| formula | space group | case | functional | remark | result |
|---|---|---|---|---|---|
| ZnS | - | Cl migration by the interstitial mechanism, zinc-blende, charge -1 | RPA+ on r²SCAN's orbitals | this method missed its lab check | migration barrier (in all three dimensions) 0.39 eV |
| CaZn2 (011) surface | Imma | outermost layer Ca, subsurface Zn | r²SCAN | - | work function 2.8 eV |
| Lu5GaS9 | P-1 | S antisite on the Ga site (SGa), under the most favorable growth conditions for the defect | r²SCAN with HSE06 band edges | further charges may be stable | formation energy with Fermi level in mid gap 1.89 eV |
| Na4SnO4 (011) surface | P-1 | outermost layer Na, subsurface NaO | r²SCAN | - | outer atoms move out from slab middle (Na) -0.06 Å |
| C7H9Cl4Hg2NO (010) surface | P-1 | outermost layer H (out of CNH2), subsurface H, C (out of 3 C), a half-occupied layer of C, H, H, CH, a half-occupied layer of C, 2 C (out of 3 C), H, CNH (out of CNH2) and O, from the bulk band edges | HSE | - | ionization potential 5.8 eV |
| LaRh3Si2 | Imma | (101) surface, ending in half a plane of Rh over 2 Si | r²SCAN | - | surface energy 1.7 J/m² |
| orthorhombic Pd2Sn (100) surface | - | outermost layer Pd, subsurface Pd and Sn | r²SCAN | - | tensile surface stress averaged over directions 1.2 N/m |
| Zn2Sn2AsP3 | C2 | Al on Sn's site | HSE | - | transition level above valence band (0/-1) 0.02 eV; transition level below conduction band (0/-1) 1.37 eV |
| monoclinic ZrO2 | P2_1/c | defect pair of a Ga substitutional on Zr and a Ge substitutional on Zr (GaZr–GeZr) | r²SCAN | - | lowest energy found relative to the nearest pair (charge -1, 4.56 Å apart) 0.24 eV |
| anatase TiO2 | - | diffusion of interstitial Ar, neutral | r²SCAN | this method missed its lab check | migration barrier (in all three dimensions) 0.58 eV |
| Ag2PO3F | C2/c | F antisite on the O site (FO), 8f (0.15, 0.15, 0.11), growth conditions giving the lowest defect formation energy | r²SCAN with HSE06 band edges | further charges may be stable | formation energy with Fermi level in mid gap 0.89 eV |
| Sr6Mg23 (110) surface | Fm-3m | outermost layer Sr2Mg11, subsurface 2 Mg and, on the other side, outermost layer 2 Mg, subsurface 2 Sr | r²SCAN | - | mean surface energy 0.69 J/m²; mean tensile surface stress averaged over directions 0.3 N/m |
| Ca2FeNi3Ge4 (101) surface | P-4m2 | outermost layer 2 Ca, subsurface NiGe | r²SCAN | - | work function 2.3 eV |
| MgCdSe2 | P3m1 | Li substitutional on Cd (LiCd) | r²SCAN+rVV10 with HSE06 band edges | - | zero phonon line (electron capture at charge 0) 1.94 eV; relaxation energy (electron capture at charge 0) 0.58 eV; mean phonon energy (electron capture at charge 0) 28 meV; lower bound on the Huang Rhys factor (electron capture at charge 0) 20.6; classical barrier to nonradiative capture (electron capture at charge 0) 0.80 eV; emission peak if radiative (electron capture at charge 0) 1.36 eV |
| diamond cubic Si | Fd-3m | Sn on Si's site next to Sn on Si's site | HSE | shallow levels aren't counted | only stable charge 0 e |
| Y3Ni13B2 | P6/mmm | neutral B vacancy (VB), B-rich limit | r²SCAN | - | formation energy 1.5 eV |